DFT-r2SCAN predicts that a W substitutional on Ti (site 2 of 2) in orthorhombic Ti3CrN4 (space group Pmmm) (1 out of 12) has a mean density of states in a window of roughly ±0.4 eV centred on EF of 0.403 states/eV per atom, a spin polarisation in the vicinity of the Fermi level of 8.42 % and a maximum atom-resolved spin moment of 2.417 μ_B.
optPBE-vdW predicts that a Bi substitutional on Se (site 5 of 5) in trigonal Pt5S3Se5Te2 (space group P3m1) (x_Bi = 20%) has a mean density of states in a window of roughly ±0.4 eV centred on EF of 0.332 states/eV per atom.
mBEEF predicts that rhombohedral Ta3TiVC5 (space group R3m) has a mean density of states in a window of roughly ±0.4 eV centred on EF of 0.348 states/eV per atom.
DFT (LDA) predicts that a Se substitutional on Br in vacancy-ordered double perovskite K2RuBr6 (1 out of 24) has a mean density of states in a window of roughly ±0.4 eV centred on EF of 0.548 states/eV per atom, a spin polarisation in the vicinity of the Fermi level of -40.43 %, a total magnetic moment per cell of 4.998 μ_B and a maximum atom-resolved spin moment of 1.346 μ_B.
HSE12s predicts that a neutral Ga antisite on the Mg site in trigonal Mg3Y3PdCuGa (space group P3) (calculated in a cell of 27 atoms) has a mean density of states in a window of roughly ±0.4 eV centred on EF of 0.591 states/eV per atom.
DFT (LDA) predicts that tetragonal Ti5GeSb2 (space group I4/mcm) has a mean density of states in a window of roughly ±0.4 eV centred on EF of 0.917 states/eV per atom.
DFT-HSE06 predicts that orthorhombic MoIr2Co (space group Ama2) has a mean density of states in a window of roughly ±0.4 eV centred on EF of 0.591 states/eV per atom.
HSE12s predicts that a Cl substitutional on Se in hexagonal Zr2Se (space group P63/mmc) (1 out of 8) has a mean density of states in a window of roughly ±0.4 eV centred on EF of 0.560 states/eV per atom.
DFT-PBEsol gives a neutral Sn-on-Bi antisite in La3Sn4Bi (space group I4/mcm) (32-atom cell) a mean density of states in a window of roughly ±0.4 eV centred on EF of 0.578 states/eV per atom.
r2SCAN+SOC gives an As substitutional on Ti in Cr3Si-type Ti3Pt (1 out of 24) a mean density of states in a window of roughly ±0.4 eV centred on EF of 1.075 states/eV per atom.
DFT-PBEsol predicts that a (11-20) slab of hexagonal SrPdSb (space group P63/mmc) (film 9.0 angstroms in thickness) has a mean density of states in a window of roughly ±0.4 eV centred on EF of 0.769 states/eV per atom.
DFT-r2SCAN predicts that a Cd substitutional on Ga (3-fold site) in hexagonal Ba2Sr3InGa5 (space group P-6m2) (1 out of 20) has a mean density of states in a window of roughly ±0.4 eV centred on EF of 0.543 states/eV per atom.
DFT-r2SCAN predicts that a Ca substitutional on Nb in cubic Laves phase NbCo2 (1 out of 8) has a mean density of states in a window of roughly ±0.4 eV centred on EF of 1.347 states/eV per atom.
DFT-r2SCAN predicts that an Y substitutional on Sn in L12 Pt3Sn (space group Pm-3m) (1 out of 8) has a mean density of states in a window of roughly ±0.4 eV centred on EF of 0.364 states/eV per atom.
DFT-r2SCAN predicts that cubic La3Cu4Al4 (space group I-43m) has a mean density of states in a window of roughly ±0.4 eV centred on EF of 0.413 states/eV per atom.
DFT-r2SCAN gives monoclinic BaSnCuSe3 (space group P21/m) a mean density of states in a window of roughly ±0.4 eV centred on EF of 0.439 states/eV per atom.